tetragonal SrTiO3, Nb substitutional on Ti, charge +1, atom: Sr with 12 O at 2.65 to 2.88 Å, 3.4 Å from the defect / r2SCAN / ground-state partial charge on strontium from Bader analysis 1.63 e / Sr Bader charge variation ΔQ with respect to the perfect lattice 0.00 e
3C-SiC (F-43m), vanadium (V, which isn't a vacancy) on Si's site, net spin 1 μB at charge 0 and 2 μB at charge -1 / r2SCAN + one-dimensional multiphonon theory with HSE06 coupling (remark: one charge would lose its carrier to a band; other routes probably dominate; depends on where the coupling is taken; such values missed their lab check badly, and real capture can be far faster) / electron capture cross section by direct multiphonon emission at 300 K for the defect in charge state 0 1.8e-23 cm²